Within r2SCAN+rVV10, HfIn₂SiTe [P4/nmm] is found to have a highest plasma frequency of any direction of 5.36 eV and a difference between the highest and the lowest plasma frequency of 2.96 eV.